Calculated properties

[DFT (r2SCAN)] Zr2IrNi3Si4 in P-4m2, neutral Ir vacancy (V_{Ir}), pure-element reservoirs, 40-atom supercell: defect formation energy = 2.22 eV
[DFT (r2SCAN)] LaRuFeP2(100) surface in I-4m2, 3.9 Å thick: theoretical bandgap = 0.00 eV
[DFT (PBEsol)] MgVGe in P4/nmm: unit-cell edge length a = 3.805 Å, c-axis length = 6.787 Å, ρ = 4.998 g/cm³, mean distance to the closest neighbouring atom = 2.624 Å, shortest interatomic distance d_min = 2.556 Å
[rev-vdW-DF2] anti-CdI2-type CTa2(11-20) surface, 7.7 Å thick (remark: doubtful: it includes the strain energy of another functional's geometry): E_surf = 3.86 J/m^2
[MACE-MPA-0 (machine-learned potential)] CrTaC2(110) surface in P4/mmm, 4.3 Å thick: E_surf = 1.72 J/m^2
[DFT (PBEsol)] RhCo3Sb12 in R-3, neutral antisite Sb on the Co sublattice (Sb_{Co}), pure-element reservoirs, 32-atom supercell (remark: doubtful): defect formation energy = 4.09 eV
[DFT (r2SCAN)] CaCu2O3(100) surface in Pmmn, 4.1 Å thick: electron affinity = 4.44 eV
[hybrid DFT (HSE06)] Mg2Pd3Sn2(11-20) surface in R3m, 11.2 Å thick (remark: doubtful): density of electronic states g(E) within roughly 0.2 eV on either side of the Fermi level = 0.385 states/eV per atom
[hybrid DFT (HSE06)] MgMnSi in P4/nmm, (100) surface, 5.7 Å film (remark: doubtful: the result may owe much to the strain of another method's geometry): maximum local spin moment = 3.711 μB
[optPBE-vdW] LaFe2Si in R-3m, (11-20) surface, 8.1 Å film: net magnetic moment μ = 0.82 μ_B/atom
[DFT-LDA] InSn3Bi(100) surface in P21/m, 7.7 Å thick: electron work function = 4.04 eV
[hybrid DFT (HSE06)] Cs2BaCd2Se4(010) surface in C2/m, 6.7 Å thick: electron affinity = 2.57 eV
[mBEEF] Fe5Si in P4/mmm (remark: doubtful: it includes the strain energy of another functional's geometry): formation energy per atom = -0.14 eV/atom
[DFT (r2SCAN)] ordered Sc0.5In0.5N in P-4m2, C substitutional on N (C_{N}), 1-in-16 replacement: theoretical largest energy gap near the Fermi level = 0.875 eV, theoretical HOMO-LUMO gap = 0.875 eV
[DFT (r2SCAN)] Mg4ScRh5 in P4/mmm, Ca substitutional on Mg (Ca_{Mg}) (next to 5 Mg, 8 Rh and 1 Sc), 1-in-16 replacement: unit-cell edge length a = 3.143 Å, c-axis length = 15.54 Å, average bond length at the dopant site (14 nearest neighbors) = 2.955 Å, ΔV/V (per-atom volumes) = 1.530 %
[r2SCAN+rVV10] GaAlBAs3 in Cm, (010) surface, 5.6 Å film: IP = 5.37 eV
[DFT (r2SCAN)] 24R-carborundum, W substitutional on Si (W_{Si}) (site 4 of 8), dopant: W, 4.17%: total spin magnetic moment of the cell = 2 μB, maximum local spin moment = 0.927 μB
[DFT (r2SCAN)] HfZrNbN3 in P-6m2, W substitutional on Hf (W_{Hf}), 1-in-8 replacement: density of electronic states g(E) within roughly 0.4 eV on either side of the Fermi level = 0.269 states/eV per atom
[r2SCAN+D4] InAuSb2(11-20) surface in P3m1, 8.6 Å thick: density of electronic states g(E) within roughly 0.2 eV on either side of the Fermi level = 0.092 states/eV per atom
[DFT (r2SCAN)] SiGe in P-4m2, Sb substituting for Ge (next to 4 Si), 1 in 32: unit-cell edge length a = 3.941 Å, c-axis length = 11.06 Å, average bond length at the dopant site (4 nearest neighbors) = 2.578 Å, ΔV/V (per-atom volumes) = 0.601 %
[vdW-DF2] MgYNi2Ga2(10-10) surface in P-3m1, 10.8 Å thick: density of electronic states g(E) within roughly 0.2 eV on either side of the Fermi level = 0.690 states/eV per atom
[hybrid DFT (HSE06)] VPt3, (001) film, about 9 Å thick ({0001} on the underlying hexagonal axes), with Rh for the outermost Pt: electron work function = 5.12 eV
[DFT (r2SCAN)] hexagonal digallium trisulfide in P61, Ge substitutional on Ga (Ge_{Ga}) (site 2 of 2), 1-in-12 replacement: theoretical largest energy gap near the Fermi level = 1.065 eV, theoretical HOMO-LUMO gap = 0.000 eV [observed: undoped Ga2S3 (Cc): band gap 3.4 eV]
[hybrid DFT (HSE06)] ordered Cs1.5Rb0.5Te in P-4m2, neutral Cs vacancy (V_{Cs}) (site 1 of 3), 24-atom supercell: theoretical largest energy gap near the Fermi level = 2.389 eV, total spin magnetic moment of the cell = 1 μB, maximum local spin moment = 0.160 μB
[r2SCAN+rVV10] CsTaAs2O8 in C2/m (remark: doubtful): average electron effective mass = 1.00 m_0
[hybrid DFT (HSE06)] Y2Pt2Bi in P4/mbm, neutral Y vacancy (V_{Y}), 30-atom supercell: density of electronic states g(E) within roughly 0.4 eV on either side of the Fermi level = 0.360 states/eV per atom
[DFT-LDA] rock salt indium(II) selenide, Ca substitutional on In (Ca_{In}), 1-in-16 replacement (remark: doubtful: it includes the strain energy of another functional's geometry): substitution energy = -2.83 eV
[PET-MAD-S 1.6 (machine-learned potential)] Ag4CuZn5 in P4/mmm, (110) surface, 6.3 Å film: E_surf = 1.05 J/m^2
[DFT (r2SCAN)] Mg2GdAg in I4/mmm, In substitutional on Mg (In_{Mg}), 1-in-16 replacement: density of electronic states g(E) within roughly 0.4 eV on either side of the Fermi level = 0.423 states/eV per atom, total spin magnetic moment of the cell = 0.000 μB, maximum local spin moment = 7.461 μB
[DFT (PBEsol)] Mg2ZnSSe2(100) surface in Cmc21, 18.5 Å thick: electron affinity = 3.56 eV
[AM05] Pt3Pd3Ge2Si in P-6: density of electronic states g(E) within roughly 0.4 eV on either side of the Fermi level = 0.228 states/eV per atom
[HISS] laurionite-type SrHOI(010) surface, 10.5 Å thick: electron affinity = 1.47 eV